binary-encounter-Bethe (BEB) theory on Hartree-Fock orbitals with an ωB97M-V threshold gives gaseous Nb(SiMe3)F4 (name: tetrafluoro(trimethylsilyl)niobium) (remark: not checked against measurements) a total cross section for ionization by electron impact at 10 eV of 0.104 Å², a total cross section for ionization by electron impact at 12 eV of 0.408 Å², a total cross section for ionization by electron impact at 15 eV of 1.25 Å², a total cross section for ionization by electron impact at 20 eV of 4.33 Å², a total cross section for ionization by electron impact at 30 eV of 10.3 Å² and a total cross section for ionization by electron impact at 50 eV of 15.9 Å². binary-encounter-Bethe (BEB) theory on G0W0 levels//ωB97X-D3(BJ) predicts that gaseous ZrCpMe3 (name: (cyclopentadienyl)trimethylzirconium) (remark: not checked against measurements) has a total cross section for ionization by electron impact at 10 eV of 0.573 Å², a total cross section for ionization by electron impact at 12 eV of 2.20 Å², a total cross section for ionization by electron impact at 15 eV of 5.49 Å², a total cross section for ionization by electron impact at 20 eV of 11.7 Å², a total cross section for ionization by electron impact at 30 eV of 20.2 Å² and a total cross section for ionization by electron impact at 50 eV of 26.6 Å². binary-encounter-Bethe (BEB) theory on G0W0 levels//ωB97X-D3(BJ) predicts that gaseous OsO (name: osmium monoxide) (remark: not checked against measurements; a ground state's spin is unsure; spin-contaminated; lacks the spin-orbit correction) has a total cross section for ionization by electron impact at 10 eV of 0.410 Å², a total cross section for ionization by electron impact at 12 eV of 1.27 Å², a total cross section for ionization by electron impact at 15 eV of 2.41 Å², a total cross section for ionization by electron impact at 20 eV of 4.25 Å², a total cross section for ionization by electron impact at 30 eV of 6.42 Å² and a total cross section for ionization by electron impact at 50 eV of 7.98 Å². binary-encounter-Bethe (BEB) theory on G0W0 levels//ωB97X-D3(BJ) predicts that gaseous MgCp2 (name: bis(cyclopentadienyl)magnesium) (remark: not checked against measurements) has a total cross section for ionization by electron impact at 10 eV of 1.06 Å², a total cross section for ionization by electron impact at 12 eV of 2.62 Å², a total cross section for ionization by electron impact at 15 eV of 5.69 Å², a total cross section for ionization by electron impact at 20 eV of 11.4 Å², a total cross section for ionization by electron impact at 30 eV of 19.7 Å² and a total cross section for ionization by electron impact at 50 eV of 25.9 Å². binary-encounter-Bethe (BEB) theory on G0W0 levels//ωB97X-D3(BJ) gives gaseous GeMe3(OPh) (name: trimethyl(phenoxy)germane) (remark: not checked against measurements) a total cross section for ionization by electron impact at 10 eV of 0.470 Å², a total cross section for ionization by electron impact at 12 eV of 1.60 Å², a total cross section for ionization by electron impact at 15 eV of 4.44 Å², a total cross section for ionization by electron impact at 20 eV of 10.9 Å², a total cross section for ionization by electron impact at 30 eV of 20.1 Å² and a total cross section for ionization by electron impact at 50 eV of 27.5 Å². binary-encounter-Bethe (BEB) theory on G0W0 levels//ωB97X-D3(BJ) gives gaseous ZrCp(OH)3 (name: (cyclopentadienyl)trihydroxozirconium) (remark: not checked against measurements) a total cross section for ionization by electron impact at 10 eV of 0.260 Å², a total cross section for ionization by electron impact at 12 eV of 1.18 Å², a total cross section for ionization by electron impact at 15 eV of 3.66 Å², a total cross section for ionization by electron impact at 20 eV of 8.39 Å², a total cross section for ionization by electron impact at 30 eV of 15.2 Å² and a total cross section for ionization by electron impact at 50 eV of 21.2 Å². binary-encounter-Bethe (BEB) theory on G0W0 levels//ωB97X-D3(BJ) gives gaseous furan (remark: not checked against measurements) a total cross section for ionization by electron impact at 10 eV of 0.172 Å², a total cross section for ionization by electron impact at 12 eV of 0.677 Å², a total cross section for ionization by electron impact at 15 eV of 1.57 Å², a total cross section for ionization by electron impact at 20 eV of 3.63 Å², a total cross section for ionization by electron impact at 30 eV of 6.96 Å² and a total cross section for ionization by electron impact at 50 eV of 9.86 Å². binary-encounter-Bethe (BEB) theory on Hartree-Fock orbitals with an ωB97M-V threshold gives gaseous MnBr(CO)5 (name: bromopentacarbonylmanganese) (remark: not checked against measurements; its ionization threshold is unsure) a total cross section for ionization by electron impact at 10 eV of 0.241 Å² and a total cross section for ionization by electron impact at 12 eV of 1.25 Å². binary-encounter-Bethe (BEB) theory on Hartree-Fock orbitals with an ωB97M-V threshold gives gaseous CoF(CO) (name: carbonylfluorocobalt) (remark: not checked against measurements) a total cross section for ionization by electron impact at 10 eV of 0.0127 Å², a total cross section for ionization by electron impact at 12 eV of 0.124 Å² and a total cross section for ionization by electron impact at 15 eV of 0.378 Å². binary-encounter-Bethe (BEB) theory on G0W0 levels//ωB97X-D3(BJ) predicts that gaseous SeHBr (name: bromohydridoselenium) (remark: not checked against measurements) has a total cross section for ionization by electron impact at 10 eV of 0.155 Å², a total cross section for ionization by electron impact at 12 eV of 0.740 Å², a total cross section for ionization by electron impact at 15 eV of 2.29 Å², a total cross section for ionization by electron impact at 20 eV of 4.68 Å², a total cross section for ionization by electron impact at 30 eV of 7.45 Å² and a total cross section for ionization by electron impact at 50 eV of 9.15 Å². binary-encounter-Bethe (BEB) theory on Hartree-Fock orbitals with an ωB97M-V threshold predicts that gaseous WH2 (name: tungsten dihydride) (remark: not checked against measurements) has a total cross section for ionization by electron impact at 10 eV of 0.378 Å², a total cross section for ionization by electron impact at 12 eV of 1.09 Å² and a total cross section for ionization by electron impact at 15 eV of 2.56 Å². binary-encounter-Bethe (BEB) theory on Hartree-Fock orbitals with an ωB97M-V threshold predicts that gaseous Hf(OMe)4(NCMe) (name: (acetonitrile)tetramethoxohafnium) (remark: not checked against measurements) has a total cross section for ionization by electron impact at 10 eV of 0.344 Å², a total cross section for ionization by electron impact at 12 eV of 1.28 Å² and a total cross section for ionization by electron impact at 15 eV of 3.51 Å². binary-encounter-Bethe (BEB) theory on Hartree-Fock orbitals with an ωB97M-V threshold predicts that gaseous ReS3 (name: rhenium trisulfide) (remark: not checked against measurements; its ionization threshold is unsure) has a total cross section for ionization by electron impact at 10 eV of 0.125 Å². binary-encounter-Bethe (BEB) theory on Hartree-Fock orbitals with an ωB97M-V threshold predicts that gaseous PtBr3 (name: platinum tribromide) (remark: not checked against measurements) has a total cross section for ionization by electron impact at 10 eV of 0.0102 Å² and a total cross section for ionization by electron impact at 12 eV of 0.434 Å². binary-encounter-Bethe (BEB) theory on G0W0 levels//ωB97X-D3(BJ) predicts that gaseous V(SiH3)Cl3 (name: trichloro(silyl)vanadium) (remark: not checked against measurements) has a total cross section for ionization by electron impact at 10 eV of 0.0265 Å², a total cross section for ionization by electron impact at 12 eV of 0.303 Å², a total cross section for ionization by electron impact at 15 eV of 2.65 Å², a total cross section for ionization by electron impact at 20 eV of 7.22 Å², a total cross section for ionization by electron impact at 30 eV of 13.1 Å² and a total cross section for ionization by electron impact at 50 eV of 17.5 Å².